Compound & Space group & Functional & E$_{vac}$ − E$_F$ [eV] \\
\hline
(111) Ru$_2$NbTi surface & Fm$\bar{3}$m & r2SCAN & 3.70 \\
(213) RhFe$_2$ surface & I4/mmm & r2SCAN & 4.23 \\